DFT results

With r2SCAN with HSE06 band edges, we obtain for a Se_P center in iridium diphosphide (space group P21/c) (4e (0.34, 0.62, 0.13)) (remark: further charges may be stable) a transition level above valence band (+1/0) of 1.14 eV and a transition level below conduction band (+1/0) of 0.03 eV. Calculations on C on P's site in SrCaP2 (space group P-62m) (site 4h at 1/3 2/3 0.31) with HSE06 yield a transition level above valence band (+1/0) of 0.52 eV, a transition level below conduction band (+1/0) of 0.61 eV, a transition level above valence band (0/-1) of 1.00 eV and a transition level below conduction band (0/-1) of 0.13 eV. Calculations on a Co_Au center in potassium gold antimonide K3Au3Sb2 (space group R-3m) with HSE06 yield a transition level above valence band (+1/0) of 0.33 eV and a transition level below conduction band (+1/0) of 1.06 eV. With r2SCAN with HSE06 band edges, we obtain for C on As's site in Ca3AsN (space group Pnma) a transition level above valence band (+1/0) of 0.11 eV, a transition level below conduction band (+1/0) of 1.59 eV, a transition level above valence band (0/-1) of 0.57 eV and a transition level below conduction band (0/-1) of 1.13 eV. With DD-RSH-CAM, we obtain for an I_Se center in CuP2Se (space group Pbca) a transition level above valence band (+1/0) of 0.69 eV and a transition level below conduction band (+1/0) of 0.83 eV. Calculations on Zr vacancy in Mg4ZrN4 (space group P-1) with r2SCAN with HSE06 band edges (remark: further charges may be stable) yield a transition level above valence band (+4/+2) of 0.71 eV, a transition level below conduction band (+4/+2) of 1.70 eV, a transition level above valence band (+2/+1) of 1.34 eV, a transition level below conduction band (+2/+1) of 1.06 eV, a transition level above valence band (+1/-3) of 1.99 eV and a transition level below conduction band (+1/-3) of 0.42 eV. Calculations on C on O's site next to W on Hf's site in monoclinic HfO2 (space group P21/c) with r²SCAN (remark: the host may rearrange around C_O–W_Hf(+7); C_O–W_Hf(+7) may not be converged; C_O–W_Hf(+5) has rearranged away from the named sites; C_O–W_Hf can rearrange into a lower defect) yield a transition level above valence band (+7/+5) of 0.70 eV. Calculations on Be on Si's site next to interstitial F in 4H-SiC (space group P63mc) with HSE06 (remark: the host may rearrange around Be_Si–F_i(+1); Be_Si–F_i can rearrange into a lower defect) yield a transition level above valence band (+1/0) of 0.28 eV and a transition level below conduction band (+1/0) of 2.86 eV. With DD-RSH-CAM, we obtain for a v_Sr center in strontium zirconium titanium oxide Sr4Zr3TiO12 (space group P-1) (2i site at (0.0, 0.48, 0.74)) (remark: further charges may be stable) a transition level above valence band (+2/0) of 1.33 eV, a transition level below conduction band (+2/0) of 4.21 eV, a transition level above valence band (0/-2) of 1.87 eV and a transition level below conduction band (0/-2) of 3.67 eV. With DD-RSH-CAM, we obtain for a N_S center in Mg2ZnSeS2 (space group Cmc21) a transition level above valence band (+3/0) of 0.90 eV, a transition level below conduction band (+3/0) of 3.79 eV, a transition level above valence band (0/-1) of 1.42 eV and a transition level below conduction band (0/-1) of 3.27 eV. Calculations on a Pm_Ta center in tritantalum pentanitride (space group Cmcm) (direct coordinates 0 0.2 0.25, Wyckoff symbol 4c) with r2SCAN with HSE06 band edges (remark: 4f levels left out) yield a transition level above valence band (+2/+1) of 0.82 eV and a transition level below conduction band (+2/+1) of 1.42 eV. Calculations on a N_O center in Na2BeB2O5 (space group C2/c) (4e (0, 0.43, 0.25)) with DD-RSH-CAM (remark: further charges may be stable) yield a transition level above valence band (+3/+1) of 1.93 eV, a transition level below conduction band (+3/+1) of 7.71 eV, a transition level above valence band (+1/0) of 2.75 eV, a transition level below conduction band (+1/0) of 6.89 eV, a transition level above valence band (0/-1) of 5.36 eV and a transition level below conduction band (0/-1) of 4.28 eV.